formula  symmetry  method  result
Ga5PAs4  R3m  PET-OMAD-S+D3(BJ) (machine-learned potential)  elastic constant C44 33.90 GPa; isotropic Poisson ratio (VRH) 0.273; Vickers hardness HV from an empirical formula 5.894 GPa; longitudinal wave speed cL in a polycrystal 4.883 km s⁻¹; transverse wave speed cT in a polycrystalline solid 2.727 km s⁻¹; Debye temperature derived from elastic moduli 325.1 K
MnFe2Co  P4mm  MACE-MPA-0 (machine-learned potential)  elastic constant C44 126.7 GPa; isotropic Poisson ratio (VRH) 0.273; longitudinal wave speed cL in a polycrystal 5.809 km s⁻¹; transverse wave speed cT in a polycrystalline solid 3.248 km s⁻¹; Debye temperature derived from elastic moduli 474.2 K
Sc3In2N5  R-3m  SevenNet-0 (machine-learned potential)  elastic constant C44 70.95 GPa
TaNbWCo9  R3m  PET-OMat-S (machine-learned potential)  elastic constant C44 105.8 GPa; highest Γ-point phonon frequency of the simulation cell 284.5 cm⁻¹; Ta2WCo9–Nb2WCo9 mixing energy (R3m endmembers as reference) 0.183 meV atom⁻¹; isotropic Poisson ratio (VRH) 0.278; longitudinal wave speed cL in a polycrystal 5.788 km s⁻¹; transverse wave speed cT in a polycrystalline solid 3.212 km s⁻¹
CoPt3Pd8Ni4  R3m  MACE-MPA-0 (machine-learned potential)  elastic constant C44 51.02 GPa; highest Γ-point phonon frequency of the simulation cell 262.8 cm⁻¹
AlIn2GaO6  R3  MACE-MPA-0 (machine-learned potential)  elastic constant C44 73.61 GPa; highest Γ-point phonon frequency of the simulation cell 628.9 cm⁻¹; In3GaO6–Al3GaO6 mixing energy (R3 endmembers as reference) 48.45 meV atom⁻¹; isotropic Poisson ratio (VRH) 0.307; longitudinal wave speed cL in a polycrystal 6.752 km s⁻¹; transverse wave speed cT in a polycrystalline solid 3.561 km s⁻¹
In2GaPAs2  P3m1  PET-OMat-S (machine-learned potential)  elastic constant C44 26.08 GPa; isotropic Poisson ratio (VRH) 0.272; Vickers hardness HV from an empirical formula 4.332 GPa; longitudinal wave speed cL in a polycrystal 4.291 km s⁻¹; transverse wave speed cT in a polycrystalline solid 2.400 km s⁻¹; Debye temperature derived from elastic moduli 266.2 K
Rb2KTaO8  I-42m  PBEsol  elastic constant C44 10.68 GPa; highest Γ-point phonon frequency of the simulation cell 901.8 cm⁻¹; K3TaO8–Rb3TaO8 mixing energy (I-42m endmembers as reference) 5.819 meV atom⁻¹; isotropic Poisson ratio (VRH) 0.317; longitudinal wave speed cL in a polycrystal 3.349 km s⁻¹; transverse wave speed cT in a polycrystalline solid 1.732 km s⁻¹
CdHgSSe  P3m1  MACE-MPA-0+D3(BJ) (machine-learned potential)  elastic constant C44 9.20 GPa; isotropic Poisson ratio (VRH) 0.397; longitudinal wave speed cL in a polycrystal 3.157 km s⁻¹; transverse wave speed cT in a polycrystalline solid 1.307 km s⁻¹; Debye temperature derived from elastic moduli 146.0 K
LiSbTiSnO6  R3  MACE-MPA-0 (machine-learned potential)  elastic constant C44 39.73 GPa; highest Γ-point phonon frequency of the simulation cell 675.9 cm⁻¹; isotropic Poisson ratio (VRH) 0.315; longitudinal wave speed cL in a polycrystal 5.118 km s⁻¹; transverse wave speed cT in a polycrystalline solid 2.661 km s⁻¹; Debye temperature derived from elastic moduli 384.3 K
In5P4Sb  I-4m2  PBEsol  elastic constant C44 36.09 GPa
Fe3InC  Pm-3m  PBEsol  elastic constant C44 90.84 GPa; maximum local spin moment 1.063 μ_B; isotropic Poisson ratio (VRH) 0.293; longitudinal wave speed cL in a polycrystal 6.526 km s⁻¹; transverse wave speed cT in a polycrystalline solid 3.533 km s⁻¹; Debye temperature derived from elastic moduli 527.0 K